Calculated properties

[r²SCAN] 2H-AlAuO2: phonon free energy at 50 K = 71 meV atom⁻¹, phonon free energy at 100 K = 69 meV atom⁻¹, phonon free energy at 200 K = 60 meV atom⁻¹, phonon free energy at 298 K = 44 meV atom⁻¹, phonon free energy at 600 K = -39 meV atom⁻¹, phonon free energy at 1000 K = -204 meV atom⁻¹
[r²SCAN] Na2Er2O7B2 [P2_1/c]: phonon free energy at 50 K = 83 meV atom⁻¹, phonon free energy at 100 K = 81 meV atom⁻¹, phonon free energy at 200 K = 72 meV atom⁻¹, phonon free energy at 298 K = 55 meV atom⁻¹, phonon free energy at 600 K = -28 meV atom⁻¹, phonon free energy at 1000 K = -191 meV atom⁻¹
[r²SCAN] SnIn2TeO8 [Cmmm]: phonon free energy at 50 K = 69 meV atom⁻¹, phonon free energy at 100 K = 68 meV atom⁻¹, phonon free energy at 200 K = 59 meV atom⁻¹, phonon free energy at 298 K = 43 meV atom⁻¹, phonon free energy at 600 K = -41 meV atom⁻¹, phonon free energy at 1000 K = -207 meV atom⁻¹
[r²SCAN] PtAgSr3O6 [R-3c]: phonon free energy at 50 K = 49 meV atom⁻¹, phonon free energy at 100 K = 46 meV atom⁻¹, phonon free energy at 200 K = 32 meV atom⁻¹, phonon free energy at 298 K = 9 meV atom⁻¹, phonon free energy at 600 K = -100 meV atom⁻¹, phonon free energy at 1000 K = -303 meV atom⁻¹
[r²SCAN] apatite-type Os3Ba5O15Cl: phonon free energy at 50 K = 59 meV atom⁻¹, phonon free energy at 100 K = 55 meV atom⁻¹, phonon free energy at 200 K = 40 meV atom⁻¹, phonon free energy at 298 K = 16 meV atom⁻¹, phonon free energy at 600 K = -93 meV atom⁻¹, phonon free energy at 1000 K = -294 meV atom⁻¹
[r²SCAN] AlRhRuTi [F-43m]: phonon free energy at 50 K = 44 meV atom⁻¹, phonon free energy at 100 K = 43 meV atom⁻¹, phonon free energy at 200 K = 32 meV atom⁻¹, phonon free energy at 298 K = 11 meV atom⁻¹, phonon free energy at 600 K = -94 meV atom⁻¹, phonon free energy at 1000 K = -290 meV atom⁻¹
[r²SCAN] PtGeTe [P2_13]: phonon free energy at 50 K = 28 meV atom⁻¹, phonon free energy at 100 K = 24 meV atom⁻¹, phonon free energy at 200 K = 5 meV atom⁻¹, phonon free energy at 298 K = -26 meV atom⁻¹, phonon free energy at 600 K = -164 meV atom⁻¹, phonon free energy at 1000 K = -406 meV atom⁻¹
[r²SCAN] PtCaSr3O6 [R-3c]: phonon free energy at 50 K = 55 meV atom⁻¹, phonon free energy at 100 K = 53 meV atom⁻¹, phonon free energy at 200 K = 42 meV atom⁻¹, phonon free energy at 298 K = 22 meV atom⁻¹, phonon free energy at 600 K = -75 meV atom⁻¹, phonon free energy at 1000 K = -262 meV atom⁻¹
[r²SCAN] MgIr3Si7 [R-3c]: phonon free energy at 50 K = 47 meV atom⁻¹, phonon free energy at 100 K = 45 meV atom⁻¹, phonon free energy at 200 K = 33 meV atom⁻¹, phonon free energy at 298 K = 12 meV atom⁻¹, phonon free energy at 600 K = -93 meV atom⁻¹, phonon free energy at 1000 K = -290 meV atom⁻¹
[r²SCAN+rVV10] CrHf3Se8 [R-3m]: phonon free energy at 50 K = 26 meV atom⁻¹, phonon free energy at 100 K = 21 meV atom⁻¹, phonon free energy at 200 K = -2 meV atom⁻¹, phonon free energy at 298 K = -35 meV atom⁻¹, phonon free energy at 600 K = -182 meV atom⁻¹, phonon free energy at 1000 K = -437 meV atom⁻¹
[r²SCAN] WScN3 [P2_1/m]: phonon free energy at 50 K = 77 meV atom⁻¹, phonon free energy at 100 K = 76 meV atom⁻¹, phonon free energy at 200 K = 68 meV atom⁻¹, phonon free energy at 298 K = 54 meV atom⁻¹, phonon free energy at 600 K = -25 meV atom⁻¹, phonon free energy at 1000 K = -183 meV atom⁻¹
[r²SCAN] ReSm2O5 [P4/n]: phonon free energy at 50 K = 60 meV atom⁻¹, phonon free energy at 100 K = 58 meV atom⁻¹, phonon free energy at 200 K = 47 meV atom⁻¹, phonon free energy at 298 K = 28 meV atom⁻¹, phonon free energy at 600 K = -67 meV atom⁻¹, phonon free energy at 1000 K = -249 meV atom⁻¹
[r²SCAN+rVV10] Nb4SiTe4 [Pbam]: phonon free energy at 50 K = 33 meV atom⁻¹, phonon free energy at 100 K = 29 meV atom⁻¹, phonon free energy at 200 K = 10 meV atom⁻¹, phonon free energy at 298 K = -19 meV atom⁻¹, phonon free energy at 600 K = -152 meV atom⁻¹, phonon free energy at 1000 K = -388 meV atom⁻¹
[r²SCAN] LiKS [P4/nmm]: phonon free energy at 50 K = 39 meV atom⁻¹, phonon free energy at 100 K = 36 meV atom⁻¹, phonon free energy at 200 K = 21 meV atom⁻¹, phonon free energy at 298 K = -4 meV atom⁻¹, phonon free energy at 600 K = -124 meV atom⁻¹, phonon free energy at 1000 K = -340 meV atom⁻¹
[r²SCAN] Ag6SbF12 [R-3]: phonon free energy at 50 K = 35 meV atom⁻¹, phonon free energy at 100 K = 30 meV atom⁻¹, phonon free energy at 200 K = 7 meV atom⁻¹, phonon free energy at 298 K = -26 meV atom⁻¹, phonon free energy at 600 K = -167 meV atom⁻¹, phonon free energy at 1000 K = -413 meV atom⁻¹
[r²SCAN] NiFeSe4 [P21/c]: phonon free energy at 50 K = 35 meV atom⁻¹, phonon free energy at 100 K = 32 meV atom⁻¹, phonon free energy at 200 K = 17 meV atom⁻¹, phonon free energy at 298 K = -9 meV atom⁻¹, phonon free energy at 600 K = -131 meV atom⁻¹, phonon free energy at 1000 K = -351 meV atom⁻¹
[r²SCAN] HP-KB3O5: phonon free energy at 50 K = 118 meV atom⁻¹, phonon free energy at 100 K = 117 meV atom⁻¹, phonon free energy at 200 K = 111 meV atom⁻¹, phonon free energy at 298 K = 100 meV atom⁻¹, phonon free energy at 600 K = 41 meV atom⁻¹, phonon free energy at 1000 K = -84 meV atom⁻¹
[r²SCAN+U] VIn2ScO6 [R3]: phonon free energy at 50 K = 63 meV atom⁻¹, phonon free energy at 100 K = 62 meV atom⁻¹, phonon free energy at 200 K = 54 meV atom⁻¹, phonon free energy at 298 K = 38 meV atom⁻¹, phonon free energy at 600 K = -47 meV atom⁻¹, phonon free energy at 1000 K = -217 meV atom⁻¹
[r²SCAN+rVV10] black P [Cmce]: phonon free energy at 50 K = 54 meV atom⁻¹, phonon free energy at 100 K = 52 meV atom⁻¹, phonon free energy at 200 K = 41 meV atom⁻¹, phonon free energy at 298 K = 22 meV atom⁻¹, phonon free energy at 600 K = -76 meV atom⁻¹, phonon free energy at 1000 K = -262 meV atom⁻¹
[r²SCAN] K2AlSO4F3 [Pbcn]: phonon free energy at 50 K = 74 meV atom⁻¹, phonon free energy at 100 K = 72 meV atom⁻¹, phonon free energy at 200 K = 61 meV atom⁻¹, phonon free energy at 298 K = 42 meV atom⁻¹, phonon free energy at 600 K = -49 meV atom⁻¹, phonon free energy at 1000 K = -224 meV atom⁻¹
[r²SCAN+U] ZrMn3Ba4O12 [R-3m]: phonon free energy at 50 K = 61 meV atom⁻¹, phonon free energy at 100 K = 59 meV atom⁻¹, phonon free energy at 200 K = 49 meV atom⁻¹, phonon free energy at 298 K = 30 meV atom⁻¹, phonon free energy at 600 K = -63 meV atom⁻¹, phonon free energy at 1000 K = -242 meV atom⁻¹
[r²SCAN+rVV10] ZnTmCsTe3 [Cmcm]: phonon free energy at 50 K = 16 meV atom⁻¹, phonon free energy at 100 K = 8 meV atom⁻¹, phonon free energy at 200 K = -24 meV atom⁻¹, phonon free energy at 298 K = -68 meV atom⁻¹, phonon free energy at 600 K = -246 meV atom⁻¹, phonon free energy at 1000 K = -543 meV atom⁻¹
[r²SCAN+rVV10] α-nitrogen (N): phonon free energy at 50 K = 82 meV atom⁻¹, phonon free energy at 100 K = 72 meV atom⁻¹, phonon free energy at 200 K = 37 meV atom⁻¹, phonon free energy at 298 K = -7 meV atom⁻¹, phonon free energy at 600 K = -181 meV atom⁻¹, phonon free energy at 1000 K = -463 meV atom⁻¹
[r²SCAN] Ir2Y5O12 [C2/m]: phonon free energy at 50 K = 62 meV atom⁻¹, phonon free energy at 100 K = 61 meV atom⁻¹, phonon free energy at 200 K = 52 meV atom⁻¹, phonon free energy at 298 K = 35 meV atom⁻¹, phonon free energy at 600 K = -54 meV atom⁻¹, phonon free energy at 1000 K = -227 meV atom⁻¹
[r²SCAN+U] SrNi2(AsO4)2 [R-3]: phonon free energy at 50 K = 70 meV atom⁻¹, phonon free energy at 100 K = 68 meV atom⁻¹, phonon free energy at 200 K = 58 meV atom⁻¹, phonon free energy at 298 K = 41 meV atom⁻¹, phonon free energy at 600 K = -48 meV atom⁻¹, phonon free energy at 1000 K = -220 meV atom⁻¹
[r²SCAN+U] CaMn2SnO6 [R3]: phonon free energy at 50 K = 65 meV atom⁻¹, phonon free energy at 100 K = 64 meV atom⁻¹, phonon free energy at 200 K = 56 meV atom⁻¹, phonon free energy at 298 K = 41 meV atom⁻¹, phonon free energy at 600 K = -42 meV atom⁻¹, phonon free energy at 1000 K = -207 meV atom⁻¹
[r²SCAN] SnP2O7 [P2_1/c]: phonon free energy at 50 K = 97 meV atom⁻¹, phonon free energy at 100 K = 96 meV atom⁻¹, phonon free energy at 200 K = 89 meV atom⁻¹, phonon free energy at 298 K = 76 meV atom⁻¹, phonon free energy at 600 K = 6 meV atom⁻¹, phonon free energy at 1000 K = -138 meV atom⁻¹
[r²SCAN] BaRh(PO4)2 [C2/m]: phonon free energy at 50 K = 86 meV atom⁻¹, phonon free energy at 100 K = 84 meV atom⁻¹, phonon free energy at 200 K = 75 meV atom⁻¹, phonon free energy at 298 K = 60 meV atom⁻¹, phonon free energy at 600 K = -18 meV atom⁻¹, phonon free energy at 1000 K = -174 meV atom⁻¹
[r²SCAN+rVV10] SbSe2 [C2/m]: phonon free energy at 50 K = 21 meV atom⁻¹, phonon free energy at 100 K = 15 meV atom⁻¹, phonon free energy at 200 K = -13 meV atom⁻¹, phonon free energy at 298 K = -51 meV atom⁻¹, phonon free energy at 600 K = -214 meV atom⁻¹, phonon free energy at 1000 K = -489 meV atom⁻¹
[r²SCAN] Gd2W2O9 [P21/c]: phonon free energy at 50 K = 68 meV atom⁻¹, phonon free energy at 100 K = 66 meV atom⁻¹, phonon free energy at 200 K = 56 meV atom⁻¹, phonon free energy at 298 K = 38 meV atom⁻¹, phonon free energy at 600 K = -51 meV atom⁻¹, phonon free energy at 1000 K = -225 meV atom⁻¹
[r²SCAN+rVV10] 1T-ZrS2 [P-3m1]: phonon free energy at 50 K = 40 meV atom⁻¹, phonon free energy at 100 K = 38 meV atom⁻¹, phonon free energy at 200 K = 23 meV atom⁻¹, phonon free energy at 298 K = -2 meV atom⁻¹, phonon free energy at 600 K = -118 meV atom⁻¹, phonon free energy at 1000 K = -331 meV atom⁻¹
[r²SCAN] Zr5Sc2O13 [R3]: phonon free energy at 50 K = 68 meV atom⁻¹, phonon free energy at 100 K = 67 meV atom⁻¹, phonon free energy at 200 K = 60 meV atom⁻¹, phonon free energy at 298 K = 45 meV atom⁻¹, phonon free energy at 600 K = -36 meV atom⁻¹, phonon free energy at 1000 K = -198 meV atom⁻¹